Ge, doped with 10^20.5 cm⁻³ Ga, grown at 900 °C | Our DFT code (r2SCAN) (remark: in holes, at the solubility limit) | log10 doping limit (cm⁻³): 20.94
CdTe doped with sodium (10^20.2 cm⁻³) and chlorine (10^17 cm⁻³) at a growth temperature of 400 °C and an anion share of 0.3 | VASP (PBEsol) (remark: in holes, at the solubility limit) | log10 doping limit (cm⁻³): 14.61
zinc-doped GaSb with a dopant concentration of 10^20.03 cm⁻³, annealed at 400 °C after growth at 400 °C, an anion share of 0.85 and a hydrogen partial pressure of 10^−3 bar | VASP (PBEsol with hybrid band edges) (remark: in holes, at the solubility limit) | log10 doping limit (cm⁻³): 20.14
ZnTe with 15% CdTe, doped with 10^19.35 cm⁻³ P, grown at 1000 °C with anion share 0.2 | Our DFT code (r2SCAN) (remark: in holes, at the solubility limit) | log10 doping limit (cm⁻³): 20.38
4H-SiC:Al,Ge ([Al] = 10^20.4 cm⁻³, [Ge] = 10^19.8 cm⁻³, growth temperature 2200 °C, anion share 0.9) | VASP (PBEsol) (remark: in holes, at the solubility limit) | log10 doping limit (cm⁻³): 20.69
BAs, doped with 10^18 cm⁻³ Si, grown at 900 °C with anion share 0.7 | Our DFT code (r2SCAN) (remark: in holes, at the solubility limit) | log10 doping limit (cm⁻³): 19.17
Ga-doped Si (10^20.63 cm⁻³) grown at 900 °C | VASP (PBEsol) (remark: in holes, at the solubility limit) | log10 doping limit (cm⁻³): 19.88
4H-SiC grown at T = 2200 °C with anion share 1 and doped with Al to 10^20.3 cm^-3 | VASP (PBEsol with hybrid band edges) (remark: in holes, at the solubility limit) | log10 doping limit (cm⁻³): 18.02
as-grown diamond (C) with 10^19.6 cm⁻³ B doping (growth temperature 1700 °C) | VASP (PBEsol with hybrid band edges) (remark: in holes, at the solubility limit) | log10 doping limit (cm⁻³): 17.76
crystal of WS2 grown at anion share 0.85 and a temperature of 1100 °C, with niobium doping of 10^20.61 per cm³ | HSE06 defect energies with mass action (remark: in holes, at the solubility limit) | log10 doping limit (cm⁻³): 20.69
InAs with 47% GaAs, doped with 10^19.3 cm⁻³ Mg, grown at 600 °C with anion share 0.9 and 10^−1 bar of hydrogen, annealed at 400 °C | VASP (PBEsol with hybrid band edges) (remark: in holes, at the solubility limit) | log10 doping limit (cm⁻³): 18.46
CuAlO2 doped with magnesium (10^20.3 atoms/cm³) and silver (10^16 atoms/cm³) at a growth temperature of 1100 °C, an anion share of 0.2 and a copper share of 0.9 | VASP (PBEsol with hybrid band edges) (remark: in holes, at the solubility limit) | log10 doping limit (cm⁻³): 17.48